Simulation summary

compound  symmetry  system  theory  remark  result
infinite-layer CuO2Sr  -  Ca_Sr defect, 1 in every 8 substituted  PBEsol+DMFT  -  highest long-lived on-site d-electron moment in the paramagnetic (PM) phase 0.161 μB; largest instantaneous d-electron local moment 0.754 μB
HfNi2Si2  I4/mmm  -  HSE06  -  electronic DOS in a window of about ±0.4 eV centered on the Fermi energy 0.356 states/eV per atom
6R-tantalum disulfide  -  Te_S defect (site 1 of 4), 1 in every 16 substituted  HSE06+D3(BJ)  doubtful: the cells may differ in a second way, such as a distortion that only some of them made, so their differences needn't come from the stated change  substitutional energy 1.3 eV
Pt3Rh  I4/mmm  (100) face, 9.7 Å thick layer  PBEsol  -  work function φ 5.6 eV
Pb3S2Se2Sn  Pmm2  As_Se defect (next to 6 Pb), 1 in every 8 substituted  MACE-MPA-0 (machine-learned potential)  -  substitutional energy 1.4 eV
CuRb2Se4Ta  Fddd  (010) face, 13.8 Å thick layer  HSE06  -  calculated min. direct gap 2.538 eV
Ge4Pt4Y3  C2/m  Y_i^0 defect, 33-atom simulation cell, with respect to the elemental phases  HSE06  doubtful: it includes the strain energy of another functional's geometry  energy of formation 2.6 eV
HfNbTi2O8  Cmmm  (010) surface, 10.0 Å film  HISS  doubtful: it includes the strain energy of another functional's geometry  γ_surf 0.6 J/m^2
PtSi2  Pnnm  -  LDA  -  electronic DOS in a window of about ±0.2 eV centered on the Fermi energy 0.342 states/eV per atom
Au3Bi2Mg8  Cmmm  -  HSE06  -  calculated energy gap 0.0 eV
ordered Hf0.5Ti0.5Cr2  F-43m  Cr_Hf^0 defect, 24-atom simulation cell, with respect to the elemental phases  r2SCAN  -  energy of formation 1.6 eV
Co5Pd  P-3m1  -  MEAM (force field)  -  mean atomic volume 12 Å³ per atom
Br6SnZr  C2/m  -  HSE06+D3  doubtful  electron effective mass 1.02 m0
AsRhZr  Pnma  -  PET-OMAD-S (machine-learned potential)  -  bulk modulus K 179 GPa
Nb4Pt5  I4/mmm  -  vdW-DF3-opt1  doubtful: it includes the strain energy of another functional's geometry  formation enthalpy -0.5 eV/atom
Au2Ca2PSb  P3m1  -  HSE12s  -  calculated energy gap 0.0 eV